Sr2ZrTiO6 (P4/mmm) by WC (remark: doubtful) → hole conductivity effective mass (directional harmonic mean) 1.262 mₑ
GeSiO4 (C2), -1.6% biaxial strain in the (001) plane by LDA (remark: doubtful) → hole conductivity effective mass (directional harmonic mean) 3.663 mₑ
YAgCs2Cl6 (#225) by GLLB-SC → hole conductivity effective mass (directional harmonic mean) 0.890 mₑ
Zr2SrBaO6 (#44), at 4 gigapascals by LDA (remark: doubtful) → hole conductivity effective mass (directional harmonic mean) 2.381 mₑ
Zr2SnBaO6 (#63) by r2SCAN → hole conductivity effective mass (directional harmonic mean) 0.694 mₑ
SiPCl (#1), -1.6% [001] uniaxial strain by GLLB-SC → hole conductivity effective mass (directional harmonic mean) 0.510 mₑ
Al4TeSeS2 (P3m1), at 3 GPa by LAK → hole conductivity effective mass (directional harmonic mean) 0.303 mₑ
Al3GaB2N6 (#156) by TPSS → hole conductivity effective mass (directional harmonic mean) 0.757 mₑ
Li2TaNbO6 (R-3), at 12 GPa by PBE (remark: doubtful) → hole conductivity effective mass (directional harmonic mean) 0.820 mₑ
Al2BiScO6 (#146), +0.8% [1-100] uniaxial strain by PBE (remark: doubtful) → hole conductivity effective mass (directional harmonic mean) 1.619 mₑ
Fe2GeS2Se (#7), -1.6% [001] uniaxial strain by AM05 (remark: doubtful) → hole conductivity effective mass (directional harmonic mean) 0.559 mₑ
As2SeS2, sheet by BLYP (remark: doubtful) → hole conductivity effective mass (directional harmonic mean) 1.222 mₑ